Simulation summary

We ran r2SCAN+rVV10 on the TiIr3(100) (Pm-3m)/SrZnF4(001) (I4_1/a) interface and found that its minimum distance across the interface d_min is 1.89 Å and its interface dipole potential is -0.22 eV.

We ran r2SCAN+rVV10 on the W(111) (Im-3m)/AgScSe2(0001) (P-3m1) interface and found that its minimum distance across the interface d_min is 2.75 Å and its interface dipole potential is 1.14 eV.

We ran r2SCAN+rVV10 on the HfTe2(0001) (P-3m1)/In2Ge2O7(110) (C2/m) interface and found that its minimum distance across the interface d_min is 3.03 Å and its interface dipole potential is -0.83 eV.

When the LaMg3(100) (Fm-3m)/GeAsSe(001) (Pnna) interface is calculated with r2SCAN+rVV10, the minimum distance across the interface d_min is 2.63 Å and the interface dipole potential is -1.89 eV.